Crystal & System & Method & Remark & Chain tilt angle from the surface normal [deg] \\
\hline
clean Cu(111) & ordered monolayer of the phosphonic acid C4H11O3P (R-PO(OH)2 → RPO3* + H2, R = butyl), packing density 4.55 molecules/nm², 1 per supercell & rev-vdW-DF2 & this kind of calculation missed its lab check; such tilts were far too large & 41 \\
bare Ru(0001) & ordered monolayer of the sulfonic acid C4H10O3S (R-SO3H → RSO3* + ½ H2, R = butyl), 3.17 molecules per nm², 1 per cell & rev-vdW-DF2 & this kind of calculation missed its lab check; such tilts were far too large & 77 \\
clean W(110) & ordered monolayer of the amine C8H19N (R-NH2 → RNH2*, R = octyl), packing density 3.54 molecules/nm², 1 per supercell & rev-vdW-DF2 & this kind of calculation missed its lab check; such tilts were far too large & 54 \\
clean Co(0001) & ordered monolayer of the phosphonic acid C12H27O3P (R-PO(OH)2 → RPO3H* + ½ H2, R = dodecyl), packing density 3.17 molecules/nm², 1 per supercell & rev-vdW-DF2 & this kind of calculation missed its lab check; such tilts were far too large & 57 \\